First-principles data

B2GP-PLYP-D3(BJ)//ωB97X-D3(BJ) gives the gas-phase dissociative electron attachment e⁻ + ZrF4 → ZrF3 + F⁻ (remark: not checked against measurements) a thermochemical threshold energy at 0 K of 3.35 eV.
HSE06 ΔSCF on r²SCAN+rVV10 geometries predicts that a Cl atom (bonded to B; one of 3 alike) of intact adsorbed BCl3 on non-crystalline Si$_{3}$N$_{4}$ functionalized with NH$_{2}$ at 4.3 groups/nm² and NH at 4.3 groups/nm² (adsorption density 0.86 nm⁻²) (remark: not checked against measurements; one small patch, and a learned potential made the glass; the surface is metastable, as it has a lower form) has a core-level Cl 2p3/2 binding-energy shift (relative to Cl bonded to B in gaseous BCl3) of -4.05 eV.
HISS predicts that O interstitial in amorphous Ga-Zn-O (Ga:Zn = 2:1) (at a site where it rests at charge 0 as a peroxide ion, with O bonded to Ga at 1.89 Å, Ga at 2.00 Å, Zn at 2.45 Å, and O bonded to Zn at 1.97 Å, Ga at 2.07 Å, Fermi level at the conduction band minimum, against ½O2) (remark: a learned potential made the glass; not checked against measurements, and a related check on crystals missed; a single hole may be bound too weakly; one site in one model) has a formation energy (charge -1) of -0.10 eV.
r²SCAN+rVV10 gives the SrRuO$_{3}$(001)/wz-Al$_{0.67}$Sc$_{0.33}$N(0001)/SrRuO$_{3}$(001) heterostructure in short circuit with RuO$_{2}$ electrode termination at both interfaces (8 cation planes thick, ordered alloy with zigzag chains of the rarer cation, cubic perovskite SrRuO3 strained to fit the film, single domain, at the interface that the polarization points toward) (remark: not checked against measurements; the electrode is strained by up to 6.2%; an electrode reconstructed; an interface reacted) an areal density of contacts from the film's N to the electrode's Ru of 7.2 per nm², a shortest length of contacts from the film's N to the electrode's Ru of 1.71 Å, a mean length of contacts from the film's N to the electrode's Ru of 2.15 Å, an areal density of contacts from the film's Al to the electrode's O of 8.4 per nm², a shortest length of contacts from the film's Al to the electrode's O of 1.77 Å and a mean length of contacts from the film's Al to the electrode's O of 1.80 Å.